Computed values

Fe3Co2Ni [Cmmm], (010) face, film thickness 17.5 Å by RPBE → average DOS within approximately ±0.2 eV of the Fermi level 0.909 states/eV per atom, spin polarisation near the Fermi level -70.64 %, maximum spin magnetic moment on a single atom 3.022 Bohr magnetons
ZrReSi [P-62m] by DFT-PBEsol → average DOS within approximately ±0.2 eV of the Fermi level 0.280 states/eV per atom